[RPBE on r2SCAN geometries] Nb4N3 [I4/mmm], Ir impurity, rich limits from the elemental reference phases or the onset of spontaneous vacancy formation, neglecting secondary compound phases (remark: the same calculation in r2SCAN missed its lab check; this route is in doubt): equilibrium activation energy Q for diffusion via Nb vacancies in the Nb-rich limit, measured from its lowest-energy site = 4.28 eV, activation energy for Nb-vacancy-mediated diffusion at equilibrium under N-rich conditions, referenced to the most stable site = 2.91 eV